Compound & Space group & System & Theory & Remark & Result \\
\hline
H_i near the a-Al2O3/a-SiO2 interface & - & 3.0 Å from interface 1 in a-Al2O3, bonded to 1 O for q = +1 and to 2 Al for q = -1 & TASK & one site in one model; its depth differs with its charge; the same calculation in HSE06 missed its lab check & trap energy ET − EV for the +1/-1 transition, with respect to the a-Al2O3 valence band 3.16 eV \\
rutile SnO2 & P42/mnm & Sb on Sn's site next to Zn on Sn's site, in its lowest form at each charge & HSEsol & not checked against measurements & defect relaxation volume in charge state +1 at EF = E_VBM -0.9 Å^3; defect relaxation volume in charge state +1 at EF = E_CBM 7.7 Å^3 \\
amorphous In-Ga-O with In:Ga = 1:2 & - & O atom (bonded to 3 Ga at 1.82 to 2.06 Å), quenched sample no. 6, free of defects & r2SCAN with semicore states & such values missed their lab check; a learned potential made the glass; the sign means little, as η is near 1 & ¹⁷O quadrupole coupling constant (C_Q) -4.95 MHz \\
alpha-quartz GeO2 & P3121 & Zn on Ge's site & DD-RSH-CAM & this charge state isn't settled & Zn–O nearest-neighbour bond length for charge 0 1.81 angstrom; Zn off-site displacement, q = 0 0.50 angstrom \\
a-Ga2O3 & - & Ga atom (bonded to 4 O; 2.94 Å from the defect) at interstitial H (charge -1; as H on metal; nearest metals Ga at 1.6 Å, Ga at 2.0 Å, Ga at 2.7 Å, Ga at 2.9 Å and Ga at 2.9 Å) & DFT (r2SCAN) & such values missed their lab check; a learned potential made the glass; usually not the lowest form at this charge & ⁷¹Ga quadrupole coupling C_Q (eQV_zz/h) -11.3 MHz; EFG asymmetry parameter η 0.32 \\
the gas-phase dissociative ionization e⁻ + Ti(NMe2)3(O2CH) → Ti(NMe2)3 + O2CH⁺ (rearranged) + 2 e⁻ & - & - & ωB97M-V//ωB97X-D3(BJ) & not checked against measurements & thermodynamic energy threshold E_thr at 0 K 12.38 eV \\
amorphous In-Ga-O with In:Ga = 2:1 & - & O atom (bonded to 2 In and 2 Ga; 3.12 Å from the defect) at an O vacancy (charge 0; the missing O was bonded to 2 In and 2 Ga; nearest metals In at 1.7 Å, Ga at 1.7 Å, In at 2.1 Å, Ga at 2.9 Å and Ga at 3.6 Å) & HSE06 on r2SCAN geometries & such values missed their lab check; a learned potential made the glass; includes a lasting rearrangement of the glass & ¹⁷O quadrupole coupling constant (C_Q) 1.78 MHz \\
CH3C(C)(CH3)NH2(ads) → CH3C(C)CH3(ads) + NH2(ads) on W(110) & - & - & RPBE//rev-vdW-DF2 & - & intrinsic activation energy of the surface step, from the adsorbed reactant 0.93 eV \\
TiSi2 (titanium silicide) & Cmcm & free-standing 1.58 nm thick (010) film, 11 atomic layers thick, terminated on each side by Si 1.99 Å above the next Ti plane before relaxation, current in the [100] direction at 300 K & RPBE on rescaled r2SCAN geometries & not checked against measurements & Sharvin conductance per width GSh/W at a Fermi-level offset of -0.2 eV 13.2 G₀/nm; Sharvin conductance per width GSh/W at a Fermi-level offset of -0.1 eV 11.9 G₀/nm; Sharvin conductance per width GSh/W at a Fermi-level offset of +0.1 eV 9.74 G₀/nm; Sharvin conductance per width GSh/W at a Fermi-level offset of +0.2 eV 9.69 G₀/nm \\
InN(10-10) clean surface & - & reaction AlCl3(g) → AlCl2* + Cl* (dissociative adsorption; AlCl2 goes to the N atom and Cl to the In atom) at two top atoms that face each other across a trough (bare In and bare N), 1.61 nm² simulation cell & r2SCAN+rVV10 & not checked against measurements & binding energy before reaction (negative if bound) -3.82 eV; product energy referenced to the separated reactants -3.99 eV \\
reaction Rh(hfac)(CO)2* → Rh(CO)2* + hfac* on Rh(111) precovered with 5.7 CO per nm² & - & 1.57 nm² cell, hfac: hexafluoroacetylacetonate & harmonic transition-state theory on rev-vdW-DF2 & this method missed its lab check on clean surfaces' barriers; the barrier may be too high, as the path starts above the reactants' lowest state; may be too fast, as any rise to the separated fragments isn't counted & log10 of the rate constant of the forward reaction in s⁻¹ at 200 °C 3.0; log10 of the rate constant of the forward reaction in s⁻¹ at 300 °C 4.6; log10 of the rate constant of the forward reaction in s⁻¹ at 400 °C 5.7; log10(reaction probability per collision from the gas) at 300 °C, site blocking by the layer ignored 0.0 \\
HfZrO4 (hafnium zirconium oxide) & Pc & N incorporated on the O sublattice, O site, 2 Hf + 1 Zr neighbours at a mean 2.11 Å, net moment 1 μB at charge 0 and 0 μB at charge -1, metastable form at charge -1 & DFT (r2SCAN) & one charge is never the lowest (negative U); this method missed its lab check & trap level Et − Ev (1-/0) 1.54 eV; trap depth Ec − Et (1-/0) 2.92 eV \\